r2SCAN ΔSCF on r2SCAN+rVV10 geometries run on clean monoclinic ZrO₂(1̄11) surface, surface Zr atom (bonded to 6 O, and to O and C of the adsorbate; 0.9 Å below the adsorbate-free surface's top heavy atom) beside intact adsorbed CO2, coverage 0.75 per nm² (remark: its lab check passed, but had no case like this; its calibration, in a metal, may not carry over; less sure for a transition metal in a compound) finished: core-level Zr 3d5/2 binding energy (from the vacuum level of the adsorbate-free surface, calibrated to one measured line) = 186.97 eV